Computed values

- Co at the Cu/TaN coincidence phase boundary, (111) plane of Cu against the N-terminated (0001) plane of WC-type TaN, solute substitution for Cu at a distance of 2.9 Å from the interface plane, one solute per 0.66 nm², 4:3 surface-cell coincidence, 30° rotation, strain on TaN -0.6% and -0.6%: r2SCAN (remark: not checked against measurements; an idealized interface, with no sites tried inside the TaN) segregation energy from a substitutional site in bulk Cu (negative if bound) 0.01 eV
- TiSi (No. 62), free-standing [001] nanowire (d = 0.55 nm), longitudinal transport at 300 K, one 8-atom Ti4Si4 unit per period: PBEsol on rescaled r²SCAN geometries (remark: not checked against measurements; a lower magnetic state may have been missed; the density wasn't fully converged) ballistic conductance (Fermi level shifted by -0.2 eV) 0.175 G₀, ballistic conductance (Fermi level shifted by -0.1 eV) 0.540 G₀, ballistic conductance (Fermi level shifted by +0.1 eV) 1.25 G₀, ballistic conductance (Fermi level shifted by +0.2 eV) 2.62 G₀
- gas-phase ligand-exchange reaction WCl6 + SiH2I2 → WCl5I + SiH2ClI: ωB97X-D3(BJ) reaction entropy at 298 K and 1 bar 21.2 J/(mol K), zero-point contribution to the reaction enthalpy 0.0 kJ/mol
- reaction of H3O⁺(aq) with the SiO2 model cluster Si(OSiH3)(OH)2-OSiH3 that hydrolyzes the Si–O bond, 3 added explicit waters, c(etchant) = 1 mol/L, along the associative path: LC-ωPBE-D3(BJ)/SMD//B3LYP-D4 (remark: this method missed its lab check; probably too high, as the hydronium must stay beside the bond) Gibbs energy of the product complex relative to the separated reactants (25 °C) 54.9 kJ/mol
- elementary step CH3Br* → CH3* + Br* at the Al/Sc-terminated (111) surface of Al3Sc: RPBE//rev-vdW-DF2 activation barrier from the adsorbed reactant 0.45 eV, energy of the transition state relative to the gas-phase reactant 0.31 eV
- beta-Si3N4 (No. 176), complex formed by a Si-on-N antisite defect and a N vacancy, charge -2, on the N site with 3 Si at 1.73 to 1.74 Å, atom: N with 3 Si at 1.66 to 1.82 Å, 2.8 Å from the defect: HSE06 ΔSCF on r²SCAN geometries (remark: such values missed their lab check) core-level N 1s binding-energy shift (relative to the same site in the perfect crystal) -2.09 eV, core-level N 1s binding-energy shift (relative to the mean over N's sites in the perfect crystal) -1.99 eV
- the reaction AlH2Br* → AlHBr* + H* on W(110): r²SCAN+rVV10//rev-vdW-DF2 (remark: the same calculation in rev-vdW-DF2 missed its lab check) activation barrier from the adsorbed reactant 0.01 eV, energy of the transition state relative to the gas-phase reactant -3.88 eV
- amorphous In-Ga-O with In:Ga = 1:5, O atom (bonded to 2 Ga; to 3 Ga without the defect; 3.54 Å from the defect) at interstitial H (charge +1; as a hydroxyl; nearest metals Ga at 2.3 Å, Ga at 2.4 Å, Ga at 2.5 Å, In at 3.1 Å and In at 3.2 Å): r2SCAN (remark: such values missed their lab check; a learned potential made the glass) quadrupole coupling C_Q of ¹⁷O -5.10 MHz, field-gradient asymmetry η 0.57
- hexafluorobutadiene adsorbed on amorphous Al2O3 with 7.2 OH per nm², molecular adsorption, coverage 0.90 nm⁻²: HSE06-D3//r²SCAN+rVV10 (remark: not checked against measurements; one small patch, and a learned potential made the glass; the surface is metastable, as it has a lower form) adsorption energy (negative if bound) -0.74 eV
- the gas-phase ion-pair formation e⁻ + TeH(SiH3) → TeH⁻ + SiH3⁺ + e⁻: CCSD(T)//ωB97X-D3(BJ) (remark: not checked against measurements) thermochemical threshold energy at 0 K 8.68 eV
- MoP (No. 187), unsupported 0.84-nm-thick nanosheet with (10-10) faces, made, asymmetric slab of 6 atomic layers, ordered Cl adlayer (9.7 atoms/nm²) on the P-terminated top surface: r2SCAN (remark: not checked against measurements; the adsorbed atoms are so close that they probably repel and overlap) adsorption energy per Cl atom (against ½ Cl2, negative if bound, without zero-point energy) -1.23 eV
- reaction Al(N(CH3)2)F2* → AlF2* + N(CH3)2* on Al/Ir-terminated IrAl(110): harmonic transition-state theory on optB88-vdW//rev-vdW-DF2 (remark: the same calculation in rev-vdW-DF2 missed its lab check on barriers) log10 of the forward rate constant in s⁻¹ (200 °C) 2.7, log10 of the forward rate constant in s⁻¹ (300 °C) 4.5, log10 of the forward rate constant in s⁻¹ (400 °C) 5.8, log10 of the backward rate constant in s⁻¹ (300 °C, per site at unit coverages) 8.5, log10 of the reaction probability per collision from the gas (300 °C) 0.0